Fe$_{4}$Pd$_{4}$Ni$_{5}$(100) slab (I4/m, no. 87), 14.0 Å film
functional: PET-OMat-S (machine-learned potential)
specific surface energy: 1.9 J/m^2

V$_{3}$Ir(110) slab (Fm$\bar{3}$m, no. 225), 6.3 Å film
functional: DFT-r2SCAN
specific surface energy: 3.0 J/m^2

SrPtZn (P-6m2), (11-20) surface, 10.8 Å film
functional: DFT-HSE06
remark: doubtful: it includes the strain energy of another functional's geometry
specific surface energy: 0.8 J/m^2

Ni7Si3 (C2/m), (100) surface, 11.9 Å film
functional: DFT-PBEsol
specific surface energy: 2.2 J/m^2

La$_{2}$NiGaSi$_{2}$(010) slab (Imm2, no. 44), 4.2 Å film
functional: DFT-r2SCAN
remark: doubtful: it includes the strain energy of another functional's geometry
specific surface energy: 1.4 J/m^2

KTlAu$_{2}$Te$_{2}$(11$\bar{2}$0) slab (P$\bar{3}$m1, no. 164), 9.3 Å film
functional: DFT-r2SCAN
specific surface energy: 0.2 J/m^2

SrGa$_{2}$Al(001) slab (Pnma, no. 62), 11.4 Å film
functional: DFT-HSE06
remark: doubtful: it includes the strain energy of another functional's geometry
specific surface energy: 0.9 J/m^2

Mg4NiCu2 (R-3m), (0001) surface, 7.0 Å film
functional: HISS
remark: doubtful: it includes the strain energy of another functional's geometry
specific surface energy: 0.8 J/m^2